Q: What does SOGGA give for AlCr3Zn2Se8 (#166)?
A: The maximum spin magnetic moment on a single atom is 2.948 μB.

Q: What does BLYP give for GaCrV2O6 (#146)?
A: The maximum spin magnetic moment on a single atom is 2.376 μB.

Q: What does DFT-HSE06 give for the (100) surface of Li2EuGeS4 (I-42m) (9.7 Å film)?
A: The maximum spin magnetic moment on a single atom is 6.935 μB.

Task: estimate the DFT-PBEsol result for a SnMn(10-11) slab (#191) (film 4.2 angstroms in thickness).
Answer: maximum spin magnetic moment on a single atom 3.367 μB

Task: estimate the DD-RSH-CAM result for a lead-on-gallium substitution (site 3 of 3) in Al4Ga3InSe8 (#156) (1 of 9 replaced).
Answer: maximum spin magnetic moment on a single atom 0.148 μB

Q: What does BEEF-vdW give for sigma-Ni2P2O7 (remark: not the ground state)?
A: The maximum spin magnetic moment on a single atom is 1.653 μB.

Task: estimate the DFT-PBEsol result for a molybdenum-on-phosphorus substitution in chalcopyrite-type CuPN2 (25% Mo doping) (remark: doubtful: differences from other cells or methods may come from unequal k-meshes, smearings or other settings).
Answer: maximum spin magnetic moment on a single atom 0.450 μB

Q: What does DFT-r2SCAN give for a rhenium-on-manganese substitution (8-fold site) in Al4Mn3 (#139) (1 of 15 replaced)?
A: The maximum spin magnetic moment on a single atom is 3.494 μB.

Q: What does DFT-r2SCAN give for the (010) surface of MnGa2O4 (C2/m) (4.5 Å film) (remark: not the ground state)?
A: The maximum spin magnetic moment on a single atom is 4.368 μB.

Task: estimate the PBEsol+D3(BJ) result for a neutral Al vacancy (site 1 of 4) in In3GaAl4As8 (Pm) (32-atom cell).
Answer: maximum spin magnetic moment on a single atom 0.183 μB

Task: estimate the DFT-PBEsol result for Mn2Rb3Br7 (#139) (remark: not the ground state).
Answer: maximum spin magnetic moment on a single atom 4.470 μB

Task: estimate the HLE16 result for the (010) surface of FeBi2F8 (C2/m) (11.0 Å film).
Answer: maximum spin magnetic moment on a single atom 3.738 μB